DFT results

## cubic AgCl$_{6}$Cs$_{2}$Y [#225]
r²SCAN+rVV10 results
shear modulus: 12 GPa
Young's modulus: 32 GPa

## hexagonal Cu$_{5}$Si [#189]
r²SCAN results
shear modulus: 46 GPa
Young's modulus: 127 GPa

## orthorhombic CdMg$_{4}$Se$_{4}$Te [#44]
r²SCAN+rVV10 results
shear modulus: 16 GPa
Young's modulus: 43 GPa

## monoclinic O$_{6}$PtV$_{2}$ [#15]
r²SCAN+U results
shear modulus: 26 GPa
Young's modulus: 68 GPa

## palmierite-type Ba$_{3}$Nb$_{2}$O$_{8}$
r²SCAN results
shear modulus: 28 GPa
Young's modulus: 73 GPa

## ordered Ba0.5Ca0.5TiO3 [Pmc21, no. 26]
r²SCAN results
shear modulus: 59 GPa
Young's modulus: 153 GPa

## Pb3BiTe4 [Pm-3m]
r²SCAN+rVV10 results
shear modulus: 16 GPa
Young's modulus: 43 GPa

## tetragonal S$_{2}$Ta$_{9}$Ti$_{2}$ [#139]
r²SCAN results
shear modulus: 55 GPa
Young's modulus: 137 GPa

## monoclinic La$_{2}$MgMnO$_{6}$ [#14]
r²SCAN+U results
shear modulus: 90 GPa
Young's modulus: 227 GPa

## K4LiIrSn9 [I4mm]
GGA-PBEsol results
shear modulus: 4 GPa
Young's modulus: 11 GPa

## SnSi2O5 [P21/c]
r²SCAN results
shear modulus: 25 GPa
Young's modulus: 54 GPa

## hexagonal Cu$_{3}$Li [#194]
r²SCAN results
shear modulus: 39 GPa
Young's modulus: 105 GPa

## Mg32PtV7O40 [P2/m]
r²SCAN+U results
shear modulus: 123 GPa
Young's modulus: 296 GPa

## monoclinic Bi$_{5}$Er$_{8}$Pb$_{3}$Te$_{24}$ [#8]
r²SCAN+rVV10 results
shear modulus: 13 GPa
Young's modulus: 33 GPa

## Ca3GeSe2S2 [Cm]
r²SCAN+rVV10 results
shear modulus: 32 GPa
Young's modulus: 80 GPa

## trigonal Cd$_{2}$F$_{6}$Hg [#151]
r²SCAN+rVV10 results
shear modulus: 30 GPa
Young's modulus: 83 GPa